1. amorphous Ga-Zn oxide (Ga:Zn = 5:1), Zn atom (bonded to 4 O; to 5 O without the defect; 3.56 Å from the defect) at an O vacancy holding one H (charge -1; as H on metal; the missing O was bonded to 3 Ga; nearest metals Ga at 1.8 Å, Ga at 1.8 Å, Ga at 1.9 Å, Zn at 3.6 Å and Ga at 3.6 Å): r2SCAN (remark: not checked against measurements; a learned potential made the glass; metals trap two of the electrons; without the cell's charged background, about 0.2 eV higher per unit of positive charge; with the core hole its sign may differ) initial-state Zn 1s binding-energy shift (relative to its element's mean in the defect-free film) 0.09 eV, initial-state Zn 1s binding-energy shift (relative to the same atom without the defect) -0.09 eV
2. rock-salt MgO, V$_{\mathrm{O}}$-N$_{\mathrm{O}}$, charge +2, spin 1/2, about C2 symmetry, nucleus: O with 6 Mg at 2.07 to 2.17 Å, 2.9 Å from the atom with the most spin, mean of 2 alike: r2SCAN on HSE06 geometries quadrupole coupling eQVzz/h of ¹⁷O -0.72 MHz, net spin on the atom (in its Voronoi cell) 0.022 electrons
3. (101) surface of α-cristobalite SiO$_2$ with 4.9 Q³ silanols/nm², band of the Si-O stretch of OH bonded to Mg and Si (one mode per cell) at the reacting site after the step Mg-O-H* + Hf(NMe2)4 → Mg-O-Hf(NMe2)3* + HNMe2 (earlier: MgCp2 binds at O-H and loses Cp as CpH, then H2O replaces the grafted group's Cp with OH, releasing CpH), 1.6 nm² per periodic cell: PBEsol (remark: not checked against measurements; the product may have lower forms; rough, from few k-points) infrared intensity (per cell, summed over both in-plane directions) 180 km/mol
4. AlH(CH3)2 adsorbed on Al-terminated γ-TiAl(110) precovered with 7.3 I per nm², 1.37 nm² cell: r2SCAN+rVV10//rev-vdW-DF2 (remark: the same calculation in rev-vdW-DF2 missed its lab check on clean surfaces; the surface itself rearranges; the layer rearranges into a lower form than its reference; an adsorbed state may be short-lived; the layer has a lower arrangement that the search missed; the search may have missed a lower arrangement of the layer; may include a further rebuilding of the surface; the slab's lower magnetic state isn't used) adsorption energy (negative if bound) -1.14 eV
5. clean Si(100)-p(2×2) asymmetric-dimer surface after addition of 13.5 F/nm², one impact of a neutral 25 eV Ar atom, incident along the normal, aimed at a point 0.1 Å from the highest atom, which is F, on a line that passes 0.10 Å from F 1.0 Å above the top and 1.01 Å from Si 0.2 Å below the top, slab at 0 K: r2SCAN molecular dynamics (remark: the slab is thin for this impact; one trajectory, not a mean) kinetic energy of the atoms that stay (at the run's end, after 530 fs) 2.44 eV, gain in potential energy (at the run's end, after 530 fs) 9.30 eV, energy carried off by the damping that stands for the surrounding solid (at the run's end, after 530 fs) 12.74 eV
6. parallel bilayer of CdI2-type ZnCl2 on GaS in AbbA CaB stacking, stacking sequence read from the bottom up, capital letters denote anions, lattice-matched by strain: HSE06 on r2SCAN+rVV10 geometries (remark: not checked against measurements) valence band maximum relative to the vacuum above (at 0.27 of the way from Γ to K) -6.739 eV, share of the valence band maximum on layer 1 from the bottom 97 %, share of the valence band maximum on layer 2 from the bottom 3 %, conduction band minimum relative to the vacuum above (at M) -3.480 eV, share of the conduction band minimum on layer 1 from the bottom 98 %, share of the conduction band minimum on layer 2 from the bottom 2 %
7. non-crystalline In-Ga oxide of metal composition In:Ga = 3:1, O atom (bonded to 3 In; to 4 In without the defect; 1.56 Å from the defect) at interstitial H (charge -1; as a hydroxyl; nearest metals In at 2.5 Å, In at 2.5 Å, In at 2.6 Å, In at 2.8 Å and In at 3.2 Å): LAK on r2SCAN geometries (remark: such values missed their lab check; a learned potential made the glass; metals trap two of the electrons, and in HSE06 such forms are almost never as stable as charge +1; includes a lasting rearrangement of the glass; the sign means little, as η is near 1) quadrupole coupling C_Q of ¹⁷O -1.95 MHz
8. monoclinic HfO2 (P21/c), Ti on Hf's site next to interstitial Li, charge 0, spin 1/2, about C1 symmetry, nucleus: O with 2 Hf at 2.04 to 2.12 Å, 1 Li at 2.10 Å and 1 Ti at 2.12 Å, 2.12 Å from the atom with the most spin: DD-PBE0 on HSE06 geometries isotropic ¹⁷O hyperfine coupling a 2.19 MHz, axial ¹⁷O hyperfine coupling b (A∥ = a + 2b) -2.55 MHz, quadrupole coupling eQVzz/h of ¹⁷O -1.36 MHz, net spin on the atom (in its Voronoi cell) 0.017 electrons
9. vacant Si site near the interface of SiO$_2$ on 4H-SiC(11$\bar{2}$0), 4H-SiC side of interface 1, 0.7 Å deep, C_3O_1 site: HSE06 (remark: one site in one model; the defect moves or rebonds away from this site) net spin moment (charge state +1) 1 μB, shortest distance across the vacancy, C-C (charge state +1) 1.51 Å, largest Hirshfeld spin of one atom, on C (charge state +1) 0.46 μB
10. cubic Y$_2$O$_3$ (No. 206), Cu$_{\mathrm{Y}}$ defect, Y site with O coordination number 6 and average bond distance 2.28 Å, supercell moment 2 μB for charge 0, 1 μB for charge -1, metastable atomic arrangement for charge -1: r2SCAN (remark: the host also self-traps holes; such barriers missed their lab check, and real ones can be far lower) Marcus capture barrier (hole capture at charge -1) 0.04 eV
11. freestanding anatase-phase (I41/amd) TiO$_2$ nanosheet with (101) faces and 6 cation layers, unpassivated slab, 2×1 in-plane supercell, 2 La in place of Ti and 1 missing O per 39 Å², dopants in the second cation plane: r2SCAN+rVV10 (remark: this method missed its lab check) segregation energy from the film's middle (negative if favorable) -0.075 eV per La
12. orthorhombic SrBi$_2$Ta$_2$O$_9$ (No. 36), Mn$_{\mathrm{Sr}}$ defect: HSE06 (remark: the carriers may be the host's own; a charge may not be stable; this method missed its lab check) highest stable charge 5 e
13. MoO$_2$(acac)2* → MoO(acac)2* + O* on the Mo(321) surface carrying 5.4 adsorbed Al per nm², 1.67 nm² cell, acac: acetylacetonate: r2SCAN+rVV10//rev-vdW-DF2 (remark: the same calculation in rev-vdW-DF2 missed its lab check on clean surfaces' barriers; the clean surface was searched harder than the layer) energy of the transition state less that on the clean surface, both relative to the gas 1.75 eV
14. zinc-blende GaAs, Zn$_{\mathrm{i}}$ defect, q = +1, S = 1/2, n$_{def}$ = 1 × 10²⁰ cm⁻³, no scattering by free electrons or holes: r2SCAN + T-matrix and Boltzmann transport (remark: this method missed its lab check on dopants that give free carriers; the defect's scattering is probably a little low; leaves out scattering by the defect's spin or reorientation) mean phonon-defect scattering rate (0.5 THz) 0.031 ns⁻¹, mean phonon-defect scattering rate (1 THz) 0.82 ns⁻¹, mean phonon-defect scattering rate (1.5 THz) 19 ns⁻¹, mean phonon-defect scattering rate (2 THz) 71 ns⁻¹, mean phonon-defect scattering rate (3 THz) 34 ns⁻¹, mean phonon-defect scattering rate (4 THz) 49 ns⁻¹
15. gas-phase reaction Rh(acnac)3 + NH3 → Rh(NH2)(acnac)2 + Hacnac, acnac: 4-methylamino-3-penten-2-onato: transition-state theory on PBE0-D3(BJ) (remark: not checked against measurements; the saddle lies below the separated products; the barrier from the reactants' complex may be much higher) log10 of the rate per molecule in s⁻¹ under 100 Pa of the co-reactant (300 °C) -2.3
16. α-Al$_2$O$_3$, H$_{\mathrm{i}}$-Zn$_{\mathrm{Al}}$, charge-state-specific ground-state geometry: DD-r2SCAN (remark: the supercell may bias an open shell's anisotropy; not checked against measurements) lowest principal value of the elastic dipole (positive if it expands the crystal) (charge +1, Fermi level at the valence band top) 9.7 eV, middle principal value of the elastic dipole (positive if it expands the crystal) (charge +1, Fermi level at the valence band top) 16.1 eV, highest principal value of the elastic dipole (positive if it expands the crystal) (charge +1, Fermi level at the valence band top) 18.8 eV
17. free-standing wurtzite (P6_3mc) GaN(0001) slab with 6 cation layers, (2×2) cell, Cl⁻(ads) on the + face, H⁺(ads) on the − face, 4 of each per 35 Å²: LDA on r2SCAN+rVV10 geometries (remark: not checked against measurements; the relaxation didn't fully converge; unsure, as the film's gap is nearly or fully closed in r2SCAN+rVV10; sensitive to the arrangement of H) vacuum level at the polarization's positive face minus that at its negative face 4.58 eV
18. amorphous In2O3, O atom (bonded to 4 In at 2.18 to 2.28 Å), defect-free, quenched sample 7: r2SCAN (remark: such values missed their lab check; a learned potential made the glass) quadrupole coupling C_Q of ¹⁷O 2.11 MHz, field-gradient asymmetry η 0.64
19. non-crystalline Ga-Zn oxide of metal composition Ga:Zn = 2:1, O vacancy holding one H (charge 0; as H on metal; the missing O was bonded to 2 Ga and 2 Zn; nearest metals Ga at 1.8 Å, Ga at 2.0 Å, Zn at 2.1 Å, Zn at 2.7 Å and Zn at 2.8 Å): HSE06 on r2SCAN geometries (remark: not checked against measurements; a learned potential made the glass; this form is never the stable one in HSE06) standard deviation of the whole ESR pattern from In, Ga and H hyperfine splittings 120.2 mT, standard deviation of the whole ESR pattern from In, Ga and H hyperfine splittings (without the nucleus that adds most) 9.4 mT, participation ratio of the spin (as a share of a cell of about 170 atoms) 0.026
20. BPSG with an atomic ratio B:P:Si = 3:2:14 (modeled as Si$_{28}$B$_6$P$_4$O$_{75}$), reaction B-O + HBr → B-Br + H-O of one molecule with one B-O bond, at one 1.35 Å bond picked for a low product, with the attacked B bonded to 3 O, and the leaving O to 1 B and 1 Si at an angle of 134° to the bond, with the molecule beside it, before it reacts: r2SCAN+rVV10 (remark: the glass is a bond-switching model) Bader charge of the attacked B 2.44 e, Bader charge of the leaving O -1.62 e, Bader charge of the molecule's Br -0.20 e, Bader charge of the transferred H 0.22 e
21. a rearranged form of bare monoclinic ZrO2(001), after adsorbing 16.8 HF per nm², 1.07 nm² cell: r2SCAN+rVV10 (remark: a rebuilt layer, which a real surface needn't reach; from a provisional projection) mean ICOHP of the intact back bonds to O before the modification (lifted surface Zr bonded to 6 F of the added atoms) -6.80 eV, mean ICOHP of the intact back bonds to O after the modification (lifted surface Zr bonded to 6 F of the added atoms) -3.15 eV
22. TaN (Fm-3m), free-standing 0.22 nm thick (100) film, 1 atomic layer, 300 K, current along [011]: r2SCAN (remark: not checked against measurements; magnetic here, unlike the bulk, perhaps spuriously) ballistic conductance per width 4.58 G₀/nm, ballistic conductance per cross-sectional area 1.61 ×10¹⁵ S/m², ratio to the bulk's ballistic conductance per area 0.980, ratio to the bulk's conductivity (at the same constant relaxation time) 0.760, share of the ballistic conductance in the majority spin channel 52 %
23. amorphous In-Ga-Zn-O (In:Ga:Zn = 1:3:2), Ga atom (bonded to 5 O at 1.89 to 1.98 Å), undefected host, quenched structure no. 6: HSE06 on r2SCAN geometries (remark: such values missed their lab check; a learned potential made the glass) quadrupole coupling C_Q of ⁷¹Ga 15.1 MHz
24. beta-Si$_3$N$_4$, Ag$_{\mathrm{Si}}$ defect, charge -1, spin 1, about Cs symmetry, nucleus: N with 2 Si at 1.69 Å and 1 Ag at 2.03 Å, 2.03 Å from the atom with the most spin: PBEsol on HSE06 geometries isotropic ¹⁴N hyperfine coupling a 17.8 MHz, axial ¹⁴N hyperfine coupling b (A∥ = a + 2b) 5.90 MHz, quadrupole coupling eQVzz/h of ¹⁴N -2.04 MHz, net spin on the atom (in its Voronoi cell) 0.339 electrons
25. AlN(10$\bar{1}$0) (clean surface), F atom (bonded to C, and to Al of the surface) of intact adsorbed hexafluorobutadiene, surface concentration Γ = 1.08 nm⁻²: PBEsol ΔSCF on r2SCAN+rVV10 geometries (remark: its lab check passed, but had no case like this; at best metastable, as a reacted form is lower) core-level F 1s binding energy (from the vacuum level of the adsorbate-free surface, calibrated to one measured line) 692.86 eV
26. amorphous ZrO$_2$/amorphous Al$_2$O$_3$ heterostructure, O atom (bonded to 1 Al at 1.75 Å and 1 Zr at 1.94 Å with an angle of 177°; 1.5 Å from the defect's centre; 0.4 Å into the amorphous Al2O3 from the interface) at an O vacancy (charge +2; 0.5 Å into the amorphous Al2O3 from the interface) in a stack: HSE06 (remark: one small model of the interface; includes a wider rearrangement of the stack) intrinsic-atomic-orbital (IAO) charge of O (ground state) -0.79 e
27. polar orthorhombic (Pca21) HfO2 with Er on 6.25% of the cation sites and compensating vacancies on 1.56% of the O sites, (001) film at 0% biaxial strain, one quasi-random Hf30Er2O63 cell, lowest unconstrained path found for polarization reversal in 32 formula units: r2SCAN (remark: not checked against measurements; the path passes a structure below both polar states) switching barrier 33.3 meV per formula unit
28. Ge–O cleavage reaction GeF$_3$–OSi(OH)$_3$ + HF + H$_3$O⁺ in water (germanium silicate cluster model), 3 further explicit H2O molecules, [etchant] 1 M, preassociated, second alternative path, associative pathway: LC-ωPBE-D3(BJ)/SMD//B3LYP-D4 (remark: this method missed its lab check; rough, as a constrained structure stands in for a saddle) Gibbs energy barrier at 25 °C (largest rise from the reactants or any minimum reached first) 37.7 kJ/mol
29. shorted FeCAP made of (001)-oriented Pca21 Hf$_{0.5}$Zr$_{0.5}$O$_2$ and W(110) electrodes, 8 cation planes thick, ordered alloy, bcc W strained to fit the film, abrupt single-domain model, polarization counted from cubic fluorite, polarized from bottom to top, with one added H atom in the bottom electrode, one per 79 Å², neutral cell, planes counted from the interface that the polarization points away from: r2SCAN+rVV10 (remark: not checked against measurements) mean cation Bader charge in cation plane 7 2.66 e, mean cation Bader charge in cation plane 8 2.28 e
30. gaseous Sn(NMe2), name: (dimethylamido)tin: binary-encounter-Bethe (BEB) theory on Hartree-Fock orbitals with an ωB97M-V threshold (remark: this method missed its lab check) peak total electron-impact ionization cross section 12.5 Å²
31. decomposition of chemisorbed or physisorbed SiHF to surface-bound SiH and F on Si/Ti-terminated Ti$_5$Si$_3$(0001): rev-vdW-DF2 (remark: this method missed its lab check; the program warned about an electronic state; the barrier may be too low, as DFT didn't follow the whole path) activation barrier from the adsorbed reactant 0.18 eV
32. Mn ad-cluster of 6 atoms on Pt(111), most stable structure that is 3D or stands on the surface: r2SCAN+rVV10 shortest Mn-Mn distance within the cluster 2.64 Å, shortest distance to a surface Pt atom 2.48 Å, net Bader charge on the cluster 3.36 e, net Hirshfeld spin moment on the cluster 0.5 μB, adhesion energy against the free cluster frozen in this shape (positive if bound) 17.25 eV